DFT results

vdW-DF2 predicts that SiMe3(OH) adsorbed on bare W(110) (intact molecule, surface coverage 0.88 nm^-2) has a shortest bond from adsorbate O to surface W of 2.33 Å.